DFT results

crystal, symmetry, system, functional, result
ZnLaSr4, "P4/mmm, #123", -, HSE06 hybrid DFT, density of electronic states g(E) within roughly 0.4 eV on either side of the Fermi level 1.162 states/eV per atom
AgAl, "Pmmn, #59", -, HSE06 hybrid DFT, density of electronic states g(E) within roughly 0.4 eV on either side of the Fermi level 0.205 states/eV per atom
Au4Ru4Mo3Ta, "Imm2, #44", -, DFT (PBEsol), density of electronic states g(E) within roughly 0.4 eV on either side of the Fermi level 0.724 states/eV per atom; maximum phonon frequency at Γ (simulation cell) 239.1 cm^-1
Mn4BC, "I422, #97", -, HSE03, density of electronic states g(E) within roughly 0.4 eV on either side of the Fermi level 0.755 states/eV per atom; maximum phonon frequency at Γ (simulation cell) 620.1 cm^-1
Sr3CaBa2F6, "C2/m, #12", -, HSE06 hybrid DFT, "density of electronic states g(E) within roughly 0.4 eV on either side of the Fermi level 0.303 states/eV per atom; E_mix (ref. BaSrF2 and CaSrF2, both R-3m) 3.508 meV atom⁻¹"
PtSnTiHfSe8, "P2/m, #10", -, vdW-DF, density of electronic states g(E) within roughly 0.4 eV on either side of the Fermi level 0.360 states/eV per atom
MoTiSiC3, "P3m1, #156", -, MS-B86bl, density of electronic states g(E) within roughly 0.4 eV on either side of the Fermi level 0.179 states/eV per atom
TiCuGa2, C2/m, -, DFT (PBEsol), density of electronic states g(E) within roughly 0.4 eV on either side of the Fermi level 0.421 states/eV per atom; maximum phonon frequency at Γ (simulation cell) 303.4 cm^-1
Rh6MgSi4, "P-6m2, #187", -, r2SCAN meta-GGA, density of electronic states g(E) within roughly 0.4 eV on either side of the Fermi level 0.350 states/eV per atom
Zn3VNb2Ti6, "Cmmm, #65", -, DFT (PBEsol), density of electronic states g(E) within roughly 0.4 eV on either side of the Fermi level 1.258 states/eV per atom
AlInB2Sb3P, "Pmm2, #25", -, HSE06 hybrid DFT, "density of electronic states g(E) within roughly 0.4 eV on either side of the Fermi level 0.109 states/eV per atom; E_mix (ref. InAlB2P4 and InAlB2Sb4, both Pmm2) 40.17 meV atom⁻¹"
WZr4, "P-1, #2", -, rev-vdW-DF2, density of electronic states g(E) within roughly 0.4 eV on either side of the Fermi level 1.260 states/eV per atom
AuAg2Y2Sr, "I4mm, #107", -, r2SCAN+SOC, density of electronic states g(E) within roughly 0.4 eV on either side of the Fermi level 0.629 states/eV per atom
Sn2MoHfS8, "C2/m, #12", at 2 GPa, DFT (PBEsol), density of electronic states g(E) within roughly 0.4 eV on either side of the Fermi level 0.440 states/eV per atom
ZrMoS4, Pm, -, r2SCAN+D3(BJ), density of electronic states g(E) within roughly 0.4 eV on either side of the Fermi level 0.546 states/eV per atom; maximum phonon frequency at Γ (simulation cell) 390.6 cm^-1
La3SbBiAs, "C2/c, #15", -, optB88-vdW, density of electronic states g(E) within roughly 0.4 eV on either side of the Fermi level 0.188 states/eV per atom